formula; symmetry; system; functional; remark; net f spin on the atom (in its PAW sphere) [electrons]
monoclinic HfO2; P21/c; Sr on Hf's site next to interstitial Cu, charge +2, spin 1/2, about C1 symmetry, nucleus: Sr with 7 O at 2.28 to 2.53 Å, part of the defect, 2.37 Å from the atom with the most spin; HSE06 hybrid DFT; -; 0.002
ZrSiO4; I41/amd; (v_{Si}–v_{O}) defect complex, charge -1, spin 1/2, about C1 symmetry, nucleus: Zr with 8 O at 2.07 to 2.28 Å, 2.07 Å from the atom with the most spin; HSE06 hybrid DFT; this charge is never the stable one; 0.001